Calculated properties

As<sub>2</sub>Ga<sub>3</sub>N [Cmc2<sub>1</sub>] / PBE (remark: doubtful: it includes the strain energy of another functional's geometry) / energy of mixing from GaN and GaAs in the P63mc structure: 106.1 meV/atom